{"formula": "Mg at the Cu(111)/TaN(0001) coincidence interface with Ta-terminated WC-type TaN", "case": "one solute atom per 0.66 nm², with TaN strained -0.6% and -0.6% to fit a 4:3 surface-cell match at 30° rotation", "xc": "RPBE", "remark": "the same calculation in r2SCAN missed its lab check; an idealized interface, with no sites tried inside the TaN; the conductor would break within itself first", "ΔW_sep per solute atom (Rice-Wang), solute on the TaN fracture surface, negative for embrittlement [eV]": -0.43}
{"formula": "substitutional S on Ni sites at the NiAl(110)/3C-SiC(111) interface (Si-terminated SiC)", "case": "one solute atom per 1.16 nm², with SiC strained 1.4% and -0.6% to fit a 10:14 surface-cell match at 10.9° rotation", "xc": "DFT-r2SCAN", "remark": "this method missed its lab check; an idealized interface, with no sites tried inside the SiC; includes a transfer of charge that parted faces wouldn't have", "ΔW_sep per solute atom (Rice-Wang), solute on the SiC fracture surface, negative for embrittlement [eV]": -1.67, "shift in the work of separation per unit interface area due to segregation, for cleavage leaving the solute on SiC [J m-2]": -0.23}
{"formula": "Mo Σ5 (001) twist GB (bcc) with B", "case": "solute concentration at the boundary of 1 atom/0.99 nm²", "xc": "DFT-r2SCAN", "remark": "only its sign was checked against measurements", "Rice-Wang change in work of separation per solute atom, solute at its most stable site on either fracture surface (negative if embrittling) [eV]": 0.35, "change in ideal work of separation per area, solute in its most stable free-surface site on either side [J m-2]": 0.06}
{"formula": "S substituting for Al at the Σ5 (210)[001] symmetric tilt grain boundary in CsCl-type RuAl", "case": "one solute atom per 1.19 nm²", "xc": "DFT-r2SCAN", "remark": "not checked against measurements; the host has moments that may be an artifact", "Rice-Wang change in cleavage work per impurity atom (negative when embrittling), impurity left in place on cleavage [eV]": -0.80, "change in work of separation per unit area (solute left in its as-cleaved position) [J m-2]": -0.11, "free-surface segregation energy ΔE_seg^FS in RuAl, relative to the solute on a substitutional bulk site, with the solute where cleavage leaves it (negative = segregation favored) [eV]": -1.83}
{"formula": "S substituting for Ru at the coincidence interface of RuAl(110) with Ti-terminated TiN(111)", "case": "one solute atom per 1.64 nm², with TiN strained 1.7% and -1.2% to fit a 13:21 surface-cell match at 11.3° rotation", "xc": "RPBE", "remark": "the same calculation in r2SCAN missed its lab check; an idealized interface, with no sites tried inside the TiN; the conductor would break within itself first", "ΔW_sep per solute atom (Rice-Wang), solute on the RuAl fracture surface, negative for embrittlement [eV]": -1.37}
{"formula": "interstitial H at the coincidence interface of tetragonal MoSi2(110) with Si-terminated 3C-SiC(111)", "case": "one solute atom per 0.71 nm², matched at 4:9 surface cells, rotated by 0.1°, SiC strained by -2% and -2.3%", "xc": "DFT-r2SCAN", "remark": "this method missed its lab check; an idealized interface, with no sites tried inside the SiC; includes a transfer of charge that parted faces wouldn't have", "ΔW_sep per solute atom (Rice-Wang), solute on the SiC fracture surface, negative for embrittlement [eV]": -1.54, "shift in the work of separation per unit interface area due to segregation, for cleavage leaving the solute on SiC [J m-2]": -0.35}
{"formula": "C at the Ir(111)/TaN(0001) coincidence interface with N-terminated WC-type TaN", "case": "one solute atom per 1.02 nm², with TaN strained 2.7% and 2.7% to fit a 16:13 surface-cell match at 13.9° rotation", "xc": "RPBE", "remark": "the same calculation in r2SCAN missed its lab check; an idealized interface, with no sites tried inside the TaN; the fracture surfaces are metastable", "ΔW_sep per solute atom (Rice-Wang), solute on the TaN fracture surface, negative for embrittlement [eV]": 0.50}
{"formula": "Mn solute atom at the [1-10]-axis Σ11 symmetric tilt CSL boundary on the (332) plane of fcc Cu", "case": "solute concentration at the boundary of 1 atom/1.20 nm²", "xc": "RPBE", "remark": "only its sign in r2SCAN was checked against measurements", "Rice-Wang change in work of separation per solute atom, solute at its most stable site on either fracture surface (negative if embrittling) [eV]": 0.18}
{"formula": "O atom at the [1-100]-axis symmetric tilt grain boundary on the (11-23) plane of hcp Ru", "case": "solute concentration at the boundary of 1 atom/0.83 nm²", "xc": "DFT-r2SCAN", "remark": "only its sign was checked against measurements; the host has moments that may be an artifact", "Rice-Wang change in cleavage work per impurity atom (negative when embrittling), impurity left in place on cleavage [eV]": -2.54, "change in work of separation per unit area (solute left in its as-cleaved position) [J m-2]": -0.49}
{"formula": "Co at the Ru(0001)/Ta-terminated WC-type TaN(0001) coincidence interface", "case": "one solute atom per 1.01 nm², with TaN strained 2.2% and 2.2% to fit a 16:13 surface-cell match at 13.9° rotation", "xc": "DFT-r2SCAN", "remark": "this method missed its lab check; an idealized interface, with no sites tried inside the TaN; the host has moments that may be an artifact; the conductor would break within itself first", "Rice-Wang embrittlement energy per solute atom, signed negative for embrittlers and positive for cohesion enhancers, solute ending up on the Ru fracture surface [eV]": 0.16, "solute-induced change in work of separation, with the solute on the Ru side after fracture [J m-2]": 0.03}
{"formula": "Cl substituting for Si at the (103)[010] symmetric tilt grain boundary in C11b WSi2", "case": "one solute atom per 1.00 nm²", "xc": "RPBE", "remark": "not checked against measurements", "Rice-Wang change in cleavage work per impurity atom (negative when embrittling), impurity left in place on cleavage [eV]": -3.77}
{"formula": "As substituting for Si at the coincidence interface of C54 TiSi2(001) with Si-terminated 3C-SiC(111)", "case": "area per solute 0.59 nm², commensurate at 3:7 surface cells, twist angle of 10.7°, in-plane strains of 1.6% and 1% in SiC, lattice axes labelled a < b < c", "xc": "RPBE", "remark": "the same calculation in r2SCAN missed its lab check; an idealized interface, with no sites tried inside the SiC", "ΔW_sep per solute atom (Rice-Wang), solute on the TiSi2 fracture surface, negative for embrittlement [eV]": -0.76}
{"formula": "S substituting for Ir at the Σ5 (310)[001] symmetric tilt grain boundary in CsCl-type IrAl", "case": "one solute atom per 0.85 nm²", "xc": "DFT-r2SCAN", "remark": "not checked against measurements; a lower, rearranged form isn't counted", "Rice-Wang change in work of separation per solute atom, solute at its most stable site on either fracture surface (negative if embrittling) [eV]": -2.11, "change in ideal work of separation per area, solute in its most stable free-surface site on either side [J m-2]": -0.40, "surface segregation energy from a substitutional site in bulk IrAl, solute at its most stable site on either fracture surface (negative if bound) [eV]": -4.23}
{"formula": "Zn-doped Σ5 (001) twist grain boundary in fcc Rh", "case": "solute concentration at the boundary of 1 atom/0.72 nm²", "xc": "DFT-PBEsol", "remark": "only its sign in r2SCAN was checked against measurements", "Rice-Wang change in work of separation per solute atom, solute at its most stable site on either fracture surface (negative if embrittling) [eV]": -0.43}
{"formula": "interstitial N at the coincidence interface of Si-terminated CoSi2(111) with N-terminated WC-type TaN(0001)", "case": "one solute atom per 0.86 nm², with TaN strained -2.2% and -2.2% to fit a 7:12 surface-cell match at 10.9° rotation", "xc": "DFT-r2SCAN", "remark": "this method missed its lab check; an idealized interface, with no sites tried inside the TaN; a lower structure may exist; the clean interface may be only metastable; the conductor would break within itself first; the fracture surfaces are metastable", "ΔW_sep per solute atom (Rice-Wang), solute on the TaN fracture surface, negative for embrittlement [eV]": 1.23, "shift in the work of separation per unit interface area due to segregation, for cleavage leaving the solute on TaN [J m-2]": 0.23}
{"formula": "carbon interstitial at the coincident-site interface joining the tetragonal polymorph of MoSi2(110) to the N-terminated TiN(111) face", "case": "one solute atom per 0.71 nm², with TiN strained 0.9% and 0.6% to fit a 4:9 surface-cell match at 0.1° rotation", "xc": "DFT-PBEsol", "remark": "the same calculation in r2SCAN missed its lab check; an idealized interface, with no sites tried inside the TiN; the fracture surfaces are metastable", "ΔW_sep per solute atom (Rice-Wang), solute on the MoSi2 fracture surface, negative for embrittlement [eV]": -1.24}